Simulation summary

Ag7Ba2Mg [P-4m2, tetragonal] | r2SCAN | Ba-5d N(EF) per eV per Ba atom: 0.74 | Ag-4d N(EF) per eV per Ag atom: 0.033